amorphous In-Ga mixed oxide with a molar In-to-Ga ratio of 2:1, O atom (neighbours Ga at 1.89 Å (which has 6 O), In at 2.23 Å (6 O), In at 2.26 Å (6 O), In at 2.28 Å (4 O); 3.51 Å from the defect) at an O vacancy (charge 0; the missing O was bonded to 2 In and 2 Ga; nearest metals In at 1.7 Å, Ga at 1.7 Å, In at 2.1 Å, Ga at 2.9 Å and Ga at 3.6 Å) / DFT-r2SCAN (remark: such values missed their lab check; a learned potential made the glass; includes a lasting rearrangement of the glass; the sign means little, as η is near 1) / quadrupole coupling C_Q of ¹⁷O -1.84 MHz / field-gradient asymmetry η 0.95
O-site N near the boundary between SiO₂ and polar-face 4H-SiC, 0.9 Å into the amorphous SiO2 from interface 1, the Si face, (0001), of 4H-SiC against SiO2, at a site bonded to 2 Si, Fermi level at the VBM of 4H-SiC, against N2 molecules and O2 molecules / DFT-HSE06 (remark: one site in one model; not checked against measurements) / formation energy (charge 0) 5.33 eV / formation energy (charge -1) 6.43 eV
hafnium disilicide (HfSi₂) (Cmcm), free-standing 0.58 nm diameter [001] nanowire, 6 atoms per unit cell, composition Hf₂Si₄ / PBEsol on rescaled r2SCAN geometries / density of states at the Fermi level 0.750 states/(eV atom)
non-crystalline Ga₂O₃, O atom (bonded to 3 Ga at 1.82 to 1.96 Å), melt-quench model no. 6, without defects / LAK on r2SCAN geometries (remark: such values missed their lab check; a learned potential made the glass) / quadrupole coupling C_Q of ¹⁷O 4.31 MHz
hydroxylated α-cristobalite SiO₂(101) (4.9 OH/nm², single silanols), etch step (*CH2)SiF(CH3)2 + HF(g) + NH3(g) → *CH3 + NH3(g) + SiF2(CH3)2(g) (HF breaking the last Si-C back bond, with NH3 as the proton's relay), cell area 1.63 nm² / transition-state theory on HSE06-D3(BJ)//r2SCAN+rVV10 with a CCSD(T) cluster correction (remark: r2SCAN+rVV10 missed its lab check on barriers; a higher saddle may lie on the way) / log10 of the rate constant of crossing the barrier in s⁻¹ (from the adsorbed state, 25 °C) -15.6 / log10 of the rate constant of crossing the barrier in s⁻¹ (from the adsorbed state, 250 °C) -3.6 / log10 of the rate constant of crossing the barrier in s⁻¹ (from the adsorbed state, 600 °C) 2.8
polar orthorhombic (Pca21) Hf₀.₅Zr₀.₅O₂ with Ti on 12.5% of the cation sites, (001) film, 0% biaxial strain, Hf₁₄Zr₁₄Ti₄O₆₄ SQS cell, homogeneous polarization switching via the tetragonal phase / DFT (LDA) (remark: not checked against measurements; the tetragonal structure is distorted) / switching barrier 55.6 meV per formula unit / energy of the reversed state relative to the start, with the dopants left in place 2.4 meV per formula unit / spontaneous polarization (half the charge switched along c) 58.1 μC/cm²
4H-SiC(0001) with single-bilayer steps and hydrogen passivation everywhere but the reaction site, reaction CH3* + H* → CH2* + H2(g) (elimination from an adsorbed fragment; the group's H leaves with the other site's H) at two neighbouring atoms of a step's edge (C-CH3 and C-H), 2.62 nm² supercell / r2SCAN+rVV10 (remark: not checked against measurements) / reaction energy (to the separated products) 3.92 eV / reaction energy (to the adsorbed products, before desorption) 3.84 eV / desorption energy of the gaseous product 0.08 eV
amorphous Al₂O₃ (7.2 F nm⁻²), ligand transfer F* + Zn(CH3)2 → CH3* + ZnF(CH3), which hands CH3 to a top Al atom (originally bonded to 2 O and 2 F), 1.11 nm² supercell / HSE06-D3(BJ)//r2SCAN+rVV10 (remark: r2SCAN+rVV10 missed its lab check on barriers; a more strongly bound state lies off this path; one patch of a glass that a learned potential made; the surface is metastable, as it has a lower form) / overall barrier (largest rise from any state to a later one, desorption included) 1.73 eV